HgSn10As30 (R-3m, no. 166)
functional: r2SCAN+rVV10
ρ: 5.93 g/cm^3
E_compound − E_competing phases: 28 meV/atom
cohesive energy per atom: 3.13 eV/atom
Fermi-level density of states: 0.23 per eV per atom

BiSb3S6 (P2_1/m, no. 11)
functional: r2SCAN+rVV10
ρ: 4.97 g/cm^3
E_compound − E_competing phases: 33 meV/atom
cohesive energy per atom: 3.26 eV/atom

ZrNbGa2Al2 (C2/m, no. 12)
functional: DFT (r2SCAN)
ρ: 6.16 g/cm^3
cohesive energy per atom: 4.65 eV/atom
Fermi-level density of states: 0.312 per eV per atom

Y15CdIn15SiO48 (P1)
functional: hybrid DFT (HSE06)
ρ: 6.49 g/cm^3

Cs7AuSn8I8O48 (C2, no. 5)
functional: DFT (r2SCAN)
ρ: 4.88 g/cm^3
E_compound − E_competing phases: 69 meV/atom
cohesive energy per atom: 3.58 eV/atom

Ba8Ta14WTcO48 (C2, no. 5)
functional: DFT (r2SCAN)
ρ: 6.91 g/cm^3
E_compound − E_competing phases: 28 meV/atom
cohesive energy per atom: 7.02 eV/atom

TiS (titanium monosulfide) (Pmmn, no. 59)
functional: r2SCAN+rVV10
ρ: 4.52 g/cm^3
E_compound − E_competing phases: 83 meV/atom
cohesive energy per atom: 5.61 eV/atom
Fermi-level density of states: 0.21 per eV per atom
lab value: TiS (rhombohedral, high temperature form): density = 4.5 g/cm³

Hf4Sn2N3 (P-6m2, no. 187)
functional: DFT (r2SCAN)
ρ: 11.76 g/cm^3
E_compound − E_competing phases: 140 meV/atom
cohesive energy per atom: 6.38 eV/atom
Fermi-level density of states: 0.26 per eV per atom

Nb2Re (P-3m1, no. 164)
functional: DFT (r2SCAN)
ρ: 12.38 g/cm^3
E_compound − E_competing phases: 45 meV/atom
cohesive energy per atom: 6.98 eV/atom
Fermi-level density of states: 0.48 per eV per atom

PbS (P21/c)
functional: r2SCAN+rVV10
ρ: 7.46 g/cm^3
E_compound − E_competing phases: 39 meV/atom
cohesive energy per atom: 3.72 eV/atom
lab value: PbS (Fm-3m): cohesive energy = 574.2 kJ/mol (standard enthalpy of atomisation at 298 K); PbS (cubic, Fm-3m): density = 7.5973 g/cm³

Hf3ReOs2N (Fd-3m, no. 227)
functional: DFT (r2SCAN)
ρ: 16.91 g/cm^3
E_compound − E_competing phases: 67 meV/atom
cohesive energy per atom: 7.74 eV/atom
Fermi-level density of states: 0.75 per eV per atom

LiSiB6 (Imma, no. 74)
functional: DFT (r2SCAN)
ρ: 2.32 g/cm^3
E_compound − E_competing phases: 82 meV/atom
cohesive energy per atom: 5.55 eV/atom

ScZrBi (I4/mmm)
functional: r2SCAN+rVV10
ρ: 7.97 g/cm^3
cohesive energy per atom: 4.84 eV/atom
Fermi-level density of states: 1.033 per eV per atom

EuZr6WO16 (I-4m2)
functional: DFT (r2SCAN)
ρ: 6.89 g/cm^3
E_compound − E_competing phases: 91 meV/atom
cohesive energy per atom: 7.16 eV/atom

Cu16Zn8InSn7Te7Se24Cl (Cm)
functional: HSEsol
ρ: 5.75 g/cm^3

Li2BiSbO6 (P2/c, no. 13)
functional: DFT (r2SCAN)
ρ: 6.35 g/cm^3
E_compound − E_competing phases: 16 meV/atom
cohesive energy per atom: 4.09 eV/atom